Simulation summary

We ran transition-state theory on RPBE with rev-vdW-DF2's prefactor on a single Sn adatom on bare RuAl(110) (remark: the same calculation in r2SCAN+rVV10 missed its lab check on barriers) and found that its rate per path of hopping in the easiest direction (25 °C) is 73 s⁻¹, its rate per path of hopping in the easiest direction (100 °C) is 11000 s⁻¹, its rate per path of hopping in the easiest direction (250 °C) is 3.1e+06 s⁻¹ and its rate per path of hopping in the easiest direction (400 °C) is 7.1e+07 s⁻¹.
We ran DFT-PBEsol on NbSi2 (P6222) (C40 structure, in shear on (0001) along [01-10], other stresses relaxed) and found that its true shear stress (at 19.9% shear strain) is 21.9 GPa, its true shear stress (at 20.5% shear strain) is 21.9 GPa, its true shear stress (at 21% shear strain) is 21.9 GPa, its true shear stress (at 21.9% shear strain) is 21.3 GPa, its true shear stress (at 22.8% shear strain) is 20.1 GPa and its true shear stress (at 24.5% shear strain) is 18.5 GPa.